## GaN, defect pair of a Li-for-Ga substitution and a P-for-N substitution, charge -1, spin 1/2, about C3v symmetry, nucleus: Ga with 4 N at 1.94 to 1.95 Å, 4.72 Å from the atom with the most spin, mean of 6 alike
HSE06 hybrid DFT results
remark: the isotropic part lacks core polarization
A_iso(⁶⁹Ga): -4.25 MHz
⁶⁹Ga anisotropic hyperfine parameter b (A∥ = a + 2b): 0.64 MHz